Calculated properties

Task: estimate the DFT-PBEsol result for Ge3Si3N8 [Pm] (+1.6% biaxial strain in the (010) plane, other dimensions held).
Answer: strain energy 8.944 meV per atom and mean in-plane normal stress in the tension-positive convention 7.870 GPa

Task: estimate the MACE-MPA-0 (machine-learned potential) result for Zr2Rh4AlSb [R-3m] (+2% biaxial strain in the (0001) plane).
Answer: strain energy 11.15 meV per atom and mean in-plane normal stress in the tension-positive convention 5.223 GPa

Q: What does DFT (LDA) give for BiTeCl [P63mc] (-1% biaxial strain in the (0001) plane)?
A: The strain energy is 1.310 meV per atom and the mean in-plane normal stress in the tension-positive convention is -0.563 GPa.

Task: estimate the PET-OMat-S (machine-learned potential) result for HfZrCu2Si4 [P4mm] (-1% biaxial strain in the (001) plane).
Answer: strain energy 2.634 meV per atom and mean in-plane normal stress in the tension-positive convention -2.618 GPa

Task: estimate the DFT-PBE result for Si2GeP4 [P21/m] (+4.5% uniaxial strain along [001], other dimensions held).
Answer: strain energy 11.98 meV per atom and uniaxial normal stress (compression negative) 3.428 GPa

Q: What does DFT-PBE give for CdHgSe2 [P-4m2] (+1% biaxial strain in the (001) plane)?
A: The strain energy is 0.625 meV per atom and the mean in-plane normal stress in the tension-positive convention is 0.354 GPa.

Task: estimate the PET-MAD-S 1.6+D3(BJ) (machine-learned potential) result for CuAu-ordered AlGaN2 (+2% biaxial strain in the (001) plane, other dimensions held).
Answer: strain energy 11.77 meV per atom and mean in-plane normal stress in the tension-positive convention 8.385 GPa

Q: What does MEAM (force field) give for Co4NiAl5 [P4/m] (-3.6% biaxial strain in the (001) plane, other dimensions held)?
A: The strain energy is 39.72 meV per atom and the mean in-plane normal stress in the tension-positive convention is -16.70 GPa.

Task: estimate the PET-OMAD-S (machine-learned potential) result for BaCaSi4 [P2/m] (+2% uniaxial strain along [010], other dimensions held).
Answer: strain energy 3.053 meV per atom and uniaxial normal stress (compression negative) 2.076 GPa

Q: What does DFT-PBE give for Mg8S7Se [P3m1] (+1% uniaxial strain along [1-100], other dimensions held)?
A: The strain energy is 0.609 meV per atom and the uniaxial normal stress (compression negative) is 0.844 GPa.

Q: What does r2SCANh give for spinel zinc chromite (+2.4% biaxial strain in the (001) plane) (remark: not the ground state; doubtful: it includes the strain energy of another functional's geometry)?
A: The strain energy is 8.483 meV per atom.

Task: estimate the EAM (force field) result for Fe6PtNi [P4/mmm] (-1% biaxial strain in the (001) plane) (remark: doubtful: it relaxed to a cell whose proportions differ from the given one's by over 8%).
Answer: strain energy 1.390 meV per atom and mean in-plane normal stress in the tension-positive convention -1.906 GPa